{"compound": "dithallium telluride", "space_group": "P-3m1", "system": "ε_biax = +4.5% in the (0001) plane, all other strains zero", "method": "r²SCANh", "calculated direct gap Eg,dir [eV]": 1.311}
{"compound": "ordered Sn0.5Ge0.5Se0.25Te0.75", "space_group": "Cm", "system": "sheared by +4.5% between the [010] and [001] axes", "method": "LDA", "calculated direct gap Eg,dir [eV]": 0.423}
{"compound": "RbLi2YCl6", "space_group": "R-3", "system": "on the lattice of RbLi2BiCl6", "method": "HSE06", "calculated direct gap Eg,dir [eV]": 6.908}
{"compound": "Cs2NaYbCl6", "space_group": "Fm-3m", "system": "+2.4% biaxial strain in the (001) plane, other dimensions held", "method": "SOGGA11-X", "remark": "4f levels left out", "calculated direct gap Eg,dir [eV]": 8.142}